free-standing brookite TiO₂ nanosheet with (111) faces and 4 cation layers, indexing cell 9.2 Å × 5.4 Å × 5.1 Å, H₂O uptake of 4 per 74 Å² per side by r2SCAN+rVV10 (remark: not checked against measurements) -> ⟨M–OH⟩ bond length for surface OH shared by 2 metal centers 2.03 angstrom, ⟨q_Bader⟩ of μ_2-OH at the surface -0.62 e, average bond length of surface H₂O bonded to 1 metal atom 2.13 angstrom, net Bader charge averaged over surface H₂O units each bonded to 1 metal ion 0.03 e